## Bi4Sb2SeTe8 [Cm], 2D form, 1-layer slab
rev-vdW-DF2 results
remark: doubtful
electron affinity: 4.69 eV

## LaNiSb [P63/mmc], Bi(Sb) center, substituted fraction x = 1/8
DFT-LDA results
density of states within about 0.4 eV of the Fermi level: 0.615 states/eV per atom

## AuO [I41/a]
HSE results
computed band gap: 1.21 eV

## Zn4Ge4SiAs7 [C2], far pair
HSE results
computed widest gap near the Fermi level: 0.807 eV
computed gap between filled and empty levels: 0.000 eV

## PtGeSb [P21/c], (010) surface, 6.4 Å film
SG4 results
work function: 4.29 eV

## Sr2Ir2CuSi3 [Amm2], (010) surface, 10.5 Å film
r²SCAN results
density of states within about 0.2 eV of the Fermi level: 0.532 states/eV per atom

## Nb3Se4 [P63/m], (0001) slab, 8.6 Å slab
vdW-DF-C09 results
density of states within about 0.2 eV of the Fermi level: 0.816 states/eV per atom

## BaCrS3 [P63/mmc], (10-10) slab, 5.7 Å slab
HSE results
net magnetic moment: 0.40 μB/atom

## Se5Sn6 [C2/m]
PET-OMAD-S (machine-learned potential) results
formation energy: -0.33 eV/atom

## Al3Ni5 [Pbam]
r2SCAN+rVV10 results
density of states within about 0.4 eV of the Fermi level: 0.435 states/eV per atom

## Al3NiSc3Si2 [P-62m], (10-10) slab, 11.3 Å slab
HISS results
density of states within about 0.2 eV of the Fermi level: 0.197 states/eV per atom

## HfTi2Pt2NiAl3 [Amm2]
r²SCAN results
density of states within about 0.4 eV of the Fermi level: 0.511 states/eV per atom
shear modulus (Hill average): 72.27 GPa
Young's modulus (Hill average): 189.4 GPa
Poisson's ratio (Hill average): 0.310
longitudinal speed of sound in a polycrystal: 5.277 km/s
transverse speed of sound in a polycrystal: 2.767 km/s